Formula	Functional	Remark	Reaction energy relative to isolated adsorbed species, without coadsorbate interactions [eV]
step from cyclo[C(CH$_{2}$CH$_{2}$)CH(O)CHCHCHCH]* and O* (initial state) to cyclo[C(CH$_{2}$CH)CH(O)CHCHCHCH]* and OH* (final state) on the Ru(10$\bar{1}$1) facet	r2SCAN+rVV10//rev-vdW-DF2	not checked against measurements	0.20
dissociation of adsorbed CH$_{3}$CH$_{2}$CH$_{3}$ into adsorbed CH$_{3}$CH$_{2}$CH$_{2}$ and H on Mo(321)	RPBE//rev-vdW-DF2	not checked against measurements	-0.76